Simulation summary

* Al2 Au7 Zn2 (Imm2): r2SCAN meta-GGA resistivity times mean free path along worst axis 15.8 ×10⁻¹⁶ Ω m²
* Co1 Cr1 Ta1 (Imma): r2SCAN meta-GGA resistivity times mean free path along worst axis 12.7 ×10⁻¹⁶ Ω m²
* Ba1 Mg1 Sn3 (I4mm): r2SCAN meta-GGA resistivity times mean free path along worst axis 117 ×10⁻¹⁶ Ω m²
* Ni12Sn3As (P4/mmm): r2SCAN meta-GGA resistivity times mean free path along worst axis 55.3 ×10⁻¹⁶ Ω m²
* Ga1 Sb1 Y2 (Cmcm): r²SCAN+rVV10 resistivity times mean free path along worst axis 128 ×10⁻¹⁶ Ω m²
* S6 V2 W1 (C2/m): r²SCAN+rVV10 resistivity times mean free path along worst axis 345 ×10⁻¹⁶ Ω m²
* In1 La8 (C2/m): r2SCAN meta-GGA resistivity times mean free path along worst axis 22.5 ×10⁻¹⁶ Ω m²
* Cu1 Ir5 Zr6 (Immm): r2SCAN meta-GGA resistivity times mean free path along worst axis 12.8 ×10⁻¹⁶ Ω m²